DFT results

Formula & Space group & Case & Functional & Result \\
\hline
In2Ti2O7 & Fd-3m & - & r2SCANh, of the electrons alone, at long wavelengths & Δn 0.000; index of refraction 2.360 \\
Zn3ZrSb8O17 & P1 & - & r2SCAN+rVV10 with the gap of HSE06, with independent particles & optical constant k of the film at 193 nm 1.20; n_film(193 nm) 2.13 \\
tetragonal In2AsP & P-4m2 & temperature: 300, mass of: P, mass: 1.0 & Boltzmann equation in r2SCAN+rVV10, with P's mass set to 1 & wave-like tunneling fraction of the lattice thermal conductivity at 300 K from the Boltzmann transport equation in r2SCAN with the mass of one element altered 0.00 %; relative weight of four-phonon processes in the scattering of heat-conducting phonons at 300 K after changing the mass of one atomic species (r2SCAN Boltzmann transport) 24.0 %; Λ_50 at 300 K (phonon BTE, r2SCAN, mass of one element changed) 1071.1 nm; r2SCAN phonon thermal conductivity in the a direction at 300 K from Boltzmann transport theory with one element's mass artificially altered 37.67 W/(m K); r2SCAN lattice thermal conductivity κ_lat in the b direction at 300 K from the Boltzmann transport equation with one element's mass altered 37.67 W/(m K); lattice thermal conductivity along the c axis at 300 K (BTE, r2SCAN, one element's mass modified) 35.01 W/(m K) \\
SrV2O6 & C2/m & - & r2SCAN meta-GGA & K_0 26 GPa \\